First-principles data

V_Se in BiRuSe (P21/c, #14) (in the growth that favours it most) was studied in r2SCAN with HSE06 band edges, where its formation energy (EF = Eg/2) equals 3.12 eV.
Within r2SCAN with HSE06 band edges, Si_Ga in CuGaSeS (I212121, #24) (in the growth that favours it most) is found to have a formation energy (EF = Eg/2) of 0.67 eV.
Al_Si in SnSiSe3 (P21/c, #14) (in the growth that favours it most) was studied in r2SCAN+rVV10 with HSE06 band edges (remark: further charges may be stable), where its formation energy (EF = Eg/2) equals -0.26 eV.
Within r2SCAN with HSE06 band edges, V_Si in orthorhombic BaSi2 (Pnma, #62) (site 4c at 0.41 0.25 0.59, in the growth that favours it most) is found to have a formation energy (EF = Eg/2) of 0.95 eV.